Compound & Symmetry & Theory & a-axis lattice constant [angstrom] & c-axis lattice parameter [angstrom] & Calculated density [g/cm3] & Average nearest-neighbor distance [angstrom] & d_min(P–first shell) [angstrom] & d_max from P to its first coordination shell [angstrom] \\
\hline
In3AlGa2P3As3 & P31m, No. 157 & DFT (PBE) & 7.127 & 13.65 & 4.582 & 2.506 & 2.472 & 2.585 \\